Computed values

crystal	case	theory	remark	1-standard-deviation spread of the In 3d XPS chemical shift over the 5 sites at which that atom is indium [eV]	1-standard-deviation spread of the Zn 2p XPS chemical shift over the 12 sites at which that atom is zinc [eV]
amorphous In-Zn oxide (In:Zn = 1:1)	nearest metal to an H on metal at an O vacancy holding one H (charge -1; with two electrons trapped on metals)	r2SCAN ΔSCF	not checked against measurements; a learned potential made the glass; most sites may ionize in a larger cell; some sites aren't minima in HSE06; most sites are probably less stable than at charge +1	0.30	0.29